Task: estimate the sX-LDA result for B6As5Sb in Pm ((100) in-plane biaxial strain of -3%, no out-of-plane cell relaxation).
Answer: calculated electronic band gap 0.9 eV